{"formula": "the gas-phase reaction W(NtBu)2(OiPr)2 → W(NtBu)2(OH)(OiPr) + propene", "xc": "PBE0-D3(BJ)", "remark": "not checked against measurements", "single-step barrier height in enthalpy at 298 K [kJ mol⁻¹]": 240.8, "ΔS‡ (298 K, 1 bar), one step [J/(mol K)]": 10}